Calculated properties

At the r2SCAN level, Ta<sub>2</sub>Nb<sub>2</sub>In [C2/m] shows an electrons per atom (filled shells, Ta 5d) of 3.9, a band centre from the Fermi level (filled shells, Ta 5d) of -1.96 eV, an electrons per atom (filled shells, Nb 4d) of 4.3, a band centre from the Fermi level (filled shells, Nb 4d) of -1.77 eV, an electrons per atom (filled shells, In 5s) of 1.0 and a band centre from the Fermi level (filled shells, In 5s) of -6.52 eV. According to r2SCAN, FeCo2AuN [P4/mmm] has a states at Fermi level with spin-orbit coupling of 0.54 per eV per atom. At the r2SCAN level, Fe<sub>2</sub>RhIr<sub>6</sub> [P-1] shows a volume of 13.8 Å³ per atom. According to r2SCAN+rVV10, C7H5CaNO5 [P21/c] has a nearest neighbours (O–H) of 0.98 Å, a nearest neighbours (C–H) of 1.08 Å, a nearest neighbours (C–O) of 1.24 Å, a nearest neighbours (C–N) of 1.33 Å, a nearest neighbours (C–C) of 1.39 Å and a nearest neighbours (Ca–O) of 2.30 Å.